DFT results

| Compound | System | Theory | Remark | Activation energy from the adsorbed state [eV] | Transition-state energy relative to the separated reactants [eV] | Reverse activation energy relative to the adsorbed products [eV] |
|---|---|---|---|---|---|---|
| OH-terminated α-cristobalite SiO2(101) with 4.9 OH nm⁻² as single silanols | reaction O-WF5* + glycol → O-WF4(OCH2CH2OH)* + HF (co-reactant's ligand exchange; following O-H* + WF6 → O-WF5* + HF; the grafted W is bonded to one O of the surface), periodic cell with a 1.63 nm² cross section | RPBE//r2SCAN+rVV10 | r2SCAN+rVV10 missed its lab check on barriers | 1.52 | 1.09 | 1.30 |